First-principles data

formula  space group  functional  remark  electron effective mass [m0]
B₄P₂AsSb  P-4m2, #115  TM  -  0.30
PbB₂SiO₆  R-3, #148  AK13  doubtful  1.76